Simulation summary

compound	space group	theory	result
In3AlTe4	Pmn21	DFT-HSE06	calculated energy gap including spin-orbit interaction 0.00 eV
MnP3O9	P-1	r²SCAN+U	electron effective mass for density of states calculations 16 m₀; effective density of states at the conduction band edge at room temperature 1.6e+21 cm^-3; E(next same-spin CB) − E(lowest CB) 2.10 eV; hole effective mass 27 m₀; mh* (DOS) 12 m₀; effective valence band density of states (300 K) 1e+21 cm^-3